DFT results

Compound & Symmetry & Functional & Bulk modulus [GPa] \\
\hline
Ti12Ta6Sn5C12Sb4 & P-62m & DFT (r2SCAN) & 122 \\
Sr$_{2}$ZrSnSi$_{2}$O$_{10}$ & P$\bar{1}$ & DFT (r2SCAN) & 120 \\
WTcCo$_{2}$B$_{2}$ & Pmc2$_{1}$ & DFT (r2SCAN) & 347 \\
Hf7Ta2C4N5 & Fm-3m & DFT (r2SCAN) & 278 \\